| Formula | Symmetry | System | Functional | Remark | Result |
|---|---|---|---|---|---|
| Mg₇Sc | #139 | - | DFT-HSE06 | - | electronic density of states near the Fermi level (within about 0.4 eV) 0.439 states/eV per atom |
| ScPd₂Ni | #123 | copper dopant on a nickel site, 12.5% Cu doping | HSE12s | doubtful | total magnetic moment per cell 2.958 Bohr magnetons |
| Li₂HgSiSe₄ | #121 | neutral mercury on the silicon site, relative to the pure elements, supercell of 32 atoms | DFT-HSE06 | doubtful: it includes the strain energy of another functional's geometry | ΔEf 3.86 eV |
| Y4Zn4AlPb | P4/m | - | DFT-HSE06 | doubtful: it includes the strain energy of another functional's geometry | formation energy per atom -0.48 eV/atom |
| LaIrSn3 | - | (100) film, about 10 Å thick (on the ordered crystal's own axes) | DFT-PBEsol | - | cell parameter a 4.758 Å; unit-cell parameter b 10.90 Å; average nearest-neighbor distance ⟨dNN⟩ 2.735 Å; vertical height h between the lowest and highest atoms 7.932 Å |
| LiMgH₃ | #148 | cadmium dopant on a lithium site, on 1 of 8 sublattice sites | DFT-HSE06 | - | calculated maximum bandgap in the neighbourhood of the Fermi energy 3.530 eV; calculated E_gap (HOMO-LUMO) 0.000 eV |
| In₇PAs₄Sb₂ | #160 | neutral missing indium atom (site 3 of 7), relative to the pure elements, supercell of 42 atoms | DFT (LDA) | doubtful: it includes the strain energy of another functional's geometry | ΔEf 1.99 eV |
| CdI2-type SiS2 | P-3m1 | Re substituting for Si, 1 in 24 | DFT-r2SCAN | - | total magnetic moment per cell 3 Bohr magnetons; maximum site-projected spin moment 1.612 Bohr magnetons |
| Sc6FeZn5 | C2/m | Y substituting for Sc (next to 1 Fe, 6 Sc and 7 Zn), 1 in 12 | DFT-HSE06 | - | substitutional energy 0.29 eV |
| Nb₃W₄Mo₄ | - | thin (100)-oriented layer, ≈14-Å-thick layer with the outermost W substituted by Al, indices in the ordered crystal's lattice basis | HISS | - | electron work function 4.66 eV |
| ZrSnSe₄ | #11 | gallium dopant on a tin site, on 1 of 6 sublattice sites | HSE06+D3(BJ) | - | calculated maximum bandgap in the neighbourhood of the Fermi energy 1.003 eV; calculated E_gap (HOMO-LUMO) 0.000 eV |
| Rb₂HgO₂ | #139 | (110)-oriented surface, 11.6 Å thick layer | HLE17 | - | ionisation energy 4.95 eV |